{"compound": "Si on C's site near the interface of nitrided SiO2 on the polar faces of 4H-SiC", "system": "0.4 Å into the 4H-SiC from interface 2, the C face, (000-1), of 4H-SiC against nitrided SiO2, at a site bonded to 1 O + 3 Si", "method": "HISS", "remark": "one site in one model; the same calculation in HSE06 missed its lab check", "transition level above valence band of 4H-SiC (+1/0) [eV]": 0.20}